Computed values

[rev-vdW-DF2] Rh substituting for one Ir atom 0.7 Å beneath the stepped Ir(211) surface: height of Rh relative to the top atomic plane of the clean surface = -0.69 Å, off-center displacement of Rh = 0.03 Å, shortest d(Rh–Ir) = 2.65 Å, Rh Bader charge = 0.10 e, greatest distance moved by a host atom = 0.03 Å